Relaxed structures from a DFT study of gaseous WOCl4(NCMe); name: (acetonitrile)tetrachlorooxotungsten

They can include metastable forms and fragments. An ion may have rearranged or come apart. Learned potentials proposed many of the starting structures.

The anion of WOCl4(NCMe) (2 C, 4 Cl, 3 H, 1 N, 1 O and 1 W atoms, charge -1, doublet), relaxed in ωB97X-D3(BJ):
12
pbc="F F F"
W -1.626 1.109 -0.895
O -2.897 1.944 -1.587
Cl -0.57 2.62 0.569
Cl 0.232 1.455 -2.301
Cl -1.686 -1.057 -1.817
Cl -2.481 0.104 1.054
C 1.123 -0.793 0.63
C 2.258 -1.496 1.223
N 3.151 -2.05 1.69
H 0.887 0.097 1.216
H 1.362 -0.489 -0.39
H 0.248 -1.444 0.608

The anion of WOCl3(NCMe) (2 C, 3 Cl, 3 H, 1 N, 1 O and 1 W atoms, charge -1, singlet), relaxed in ωB97X-D3(BJ):
11
pbc="F F F"
W 1.062 0.254 0.898
O 0.878 1.914 1.064
Cl 1.857 -0.134 3.153
Cl 3.289 -0.374 0.374
Cl -0.755 -1.051 1.779
C -1.532 -0.156 -1.247
C -0.143 0.028 -0.764
N 0.996 0.111 -1.21
H -1.968 -1.031 -0.763
H -2.13 0.709 -0.952
H -1.553 -0.269 -2.333
